Compound & Symmetry & System & Functional & Remark & ΔE$_{f}$ [eV] \\
\hline
LaAlGe & P-6m2 & neutral C interstitial (C$_{i}$), 24-site supercell, all Δμ = 0 relative to the elemental phases & rev-vdW-DF2 & - & 1.42 \\
HfZr$_{5}$C$_{5}$ & P-1 & neutral Zr vacancy (VZr) (site 3 of 3), 33-site supercell, all Δμ = 0 relative to the elemental phases & DFT-PBEsol & - & 6.92 \\
WMoSiGe$_{3}$ & Cm & neutral W vacancy (VW), 36-site supercell, all Δμ = 0 relative to the elemental phases & DFT-r2SCAN & - & 1.93 \\
Hf2Mo2C3 & P-1 & neutral C vacancy (next to 4 Hf and 2 Mo), 35-atom cell, from the pure elements & DFT-HSE06 & doubtful: it includes the strain energy of another functional's geometry & 1.59 \\
PdAu$_{3}$In$_{3}$Sn$_{3}$ & P3m1 & neutral In vacancy (VIn) (next to 1 Au, 3 Pd and 6 Sn), 30-site supercell, all Δμ = 0 relative to the elemental phases & r²SCAN+SOC & doubtful: it includes the strain energy of another functional's geometry & 1.28 \\
PbGaBO$_{4}$ & Pnma & neutral B vacancy (VB), 28-site supercell, all Δμ = 0 relative to the elemental phases & DFT-HSE06 & doubtful: it includes the strain energy of another functional's geometry & 10.81 \\
SnSi$_{11}$ & P31m & neutral O interstitial (O$_{i}$), in the silicon-rich limit, using a cell of 36 atoms & DFT-PBEsol & - & -2.76 \\
Y$_{2}$AgGa$_{9}$ & P4/mmm & neutral Ga vacancy (VGa) (site 3 of 4), 24-site supercell, all Δμ = 0 relative to the elemental phases & DFT-PBEsol & - & 0.94 \\
Nb$_{2}$PtPd$_{9}$ & P4/mmm & neutral Pd vacancy (VPd) (site 3 of 4), 24-site supercell, all Δμ = 0 relative to the elemental phases & DFT-PBEsol & - & 2.25 \\
LaCu$_{4}$AsP$_{2}$ & P4/nmm & neutral Cu self-interstitial (Cu$_{i}$), 32-site supercell, all Δμ = 0 relative to the elemental phases & DFT-HSE06 & doubtful: it includes the strain energy of another functional's geometry & 0.86 \\
InGaAsSb & Pmn2$_{1}$ & neutral Ga vacancy (VGa), 32-site supercell, all Δμ = 0 relative to the elemental phases & DFT-HSE06 & doubtful: it includes the strain energy of another functional's geometry & 3.31 \\
MgCdZnO$_{3}$ & P6$_{3}$mc & neutral O vacancy (VO) (next to 1 Mg and 3 Zn), 48-site supercell, all Δμ = 0 relative to the elemental phases & DFT-r2SCAN & - & 4.86 \\
Ag5Al & Cmmm & neutral Ag vacancy (site 3 of 3), 36-atom cell, Ag-rich & AM05 & doubtful: it includes the strain energy of another functional's geometry & 1.23 \\
Ti$_{12}$PtIn$_{3}$ & P4/mmm & neutral antisite Pt on the In sublattice (PtIn) (site 2 of 2), 32-site supercell, all Δμ = 0 relative to the elemental phases & DFT-PBEsol & - & -1.25 \\
TaWSi & Pnma & neutral W vacancy (VW), 24-site supercell, all Δμ = 0 relative to the elemental phases & r²SCAN+SOC & doubtful: it includes the strain energy of another functional's geometry & 0.85 \\
RhPd$_{3}$Ge$_{4}$ & Pm & neutral Pd self-interstitial (Pd$_{i}$), 32-site supercell, all Δμ = 0 relative to the elemental phases & SevenNet-l3i5 (machine-learned potential) & - & 0.49 \\